Simulation summary

According to DFT (r2SCAN), Na2AgSbBr6 (space group Fm-3m) has a directionally averaged hole effective mass (harmonic mean) of 0.319 m_e.

At the DFT (PBEsol) level, cubic perovskite strontium zirconate (remark: without LO-TO splitting) shows a top zone-centre optical mode of 570 cm-1.

At the DFT (PBEsol) level, D022 titanium trialuminide shows a density of states within about 0.2 eV of the Fermi energy of 0.432 states/eV per atom and a Fermi-surface average of v$_{F}$ of 4.627 10⁵ m/s.

At the PW91 level, tetragonal BaTiO3 (space group P4mm) shows a theoretical bandgap of 1.81 eV. In experiments on BaTiO3 (P4mm), the band gap is 3.1 eV (single crystal).

According to PET-OMat-S (machine-learned potential), Al$_{3}$Ga$_{2}$InN$_{6}$ (space group No. 156) has a volume of 11.9 A^3/atom.

According to DFT (PBEsol), titanium dioxide (space group No. 154) (biaxially strained by +1.6% in the (0001) plane) has a softest optical mode frequency at q = 0 (negative if unstable) of 36.17 cm-1.

According to DFT (PBE), CrInO$_{3}$ (space group No. 33) (biaxially strained by +1.6% in the (100) plane) (remark: doubtful: the result may have an error that comes from the set-up or the analysis) has an effective mass of electrons of 0.35 m_e.

At the DFT (PBE) level, Ag$_{5}$CuSn$_{2}$ (space group No. 25) (under uniaxial strain of -1.5% in the [100] direction) shows a density of states within about 0.2 eV of the Fermi energy of 0.301 states/eV per atom and a uniaxial stress (+ tensile, − compressive) of -1.038 GPa.

At the DFT (PBEsol) level, ordered Ta$_{0.5}$Nb$_{0.5}$AsSb$_{0.25}$P$_{0.75}$ (space group No. 8) (biaxially strained by -1% in the (010) plane) shows a cell length a of 9.175 Å, a b of 3.371 Å, a unit cell dimension c of 13.52 Å, a ρ$_{calc}$ of 8.509 g/cm^3, a mean NN distance of 2.552 Å and a smallest first-neighbour distance of antimony of 2.495 Å.

According to DFT-LDA, scandium tantalate (space group No. 4) has a volume of 10.5 A^3/atom.

According to SCAN, Ba$_{2}$O$_{6}$SnTi (space group No. 123) has a ΔH$_{f}$ of -3.00 eV per atom.

According to DFT (PBEsol), AuGaIn$_{2}$P$_{4}$ (space group No. 25) has a ΔH$_{f}$ of -0.08 eV per atom.

At the PW91 level, Nb2W2C3N (space group Fmm2) shows a density of states within about 0.2 eV of the Fermi energy of 0.376 states/eV per atom.

At the DFT (PBE) level, lutetium tantalate (space group No. 115) shows a directionally averaged hole effective mass (harmonic mean) of 1.468 m_e.

At the DFT (r2SCAN) level, NaLaTi2O6 (space group Fm-3m) shows a total energy with respect to the P4/mmm structure of 34.61 meV atom⁻¹.

According to RPBE, Cr4GeS8 (space group F-43m) (on the lattice of V4GeS8) (remark: doubtful) has a density of states within about 0.4 eV of the Fermi energy of 0.277 states/eV per atom and a spin polarisation in the vicinity of the Fermi level of 43.73 %.

At the DFT (r2SCAN) level, Pb3HfZr2Se9 (space group P3m1) (at 1 GPa) shows a volume of 29.3 A^3/atom.

According to MACE-MPA-0 (machine-learned potential), CoFe$_{6}$Pd$_{5}$ (space group No. 123) has a VRH shear modulus G of 69.94 GPa, a modulus of elasticity (Hill average) of 184.4 GPa, a C$_{11}$ of 221.2 GPa, a C$_{12}$ of 135.2 GPa, a C$_{13}$ of 144.1 GPa and a C$_{33}$ of 231.6 GPa.

At the DFT (PBE) level, ZrOS (space group I-4m2) (remark: doubtful: it includes the strain energy of another functional's geometry) shows a ΔH$_{f}$ of -1.93 eV per atom.

At the DFT-LDA level, OsTcO6 (space group P4/mmm) (remark: doubtful: it includes the strain energy of another functional's geometry) shows a ΔH$_{f}$ of -1.55 eV per atom.

At the GFN1-xTB (tight binding) level, AgCl$_{2}$Cu (space group No. 156) (biaxially strained by +2.4% in the (0001) plane) (remark: doubtful) shows a directionally averaged hole effective mass (harmonic mean) of 4.252 m_e.

At the MACE-MPA-0 (machine-learned potential) level, BiO$_{6}$RuSc$_{2}$ (space group No. 146) (biaxially strained by -1.5% in the (0001) plane) shows a volume of 12.7 A^3/atom.

According to PET-OMat-S (machine-learned potential), ordered SrHf$_{0.5}$Ti$_{0.5}$O$_{3}$ (space group No. 25) (biaxially strained by -1.5% in the (100) plane) has a volume of 13.1 A^3/atom.

At the DFT-LDA level, BInP$_{2}$ (space group No. 115) shows a density of states within about 0.2 eV of the Fermi energy of 0.083 states/eV per atom, a VRH shear modulus G of 50.13 GPa, a modulus of elasticity (Hill average) of 129.7 GPa, a C$_{11}$ of 165.7 GPa, a C$_{12}$ of 65.17 GPa and a C$_{13}$ of 71.20 GPa.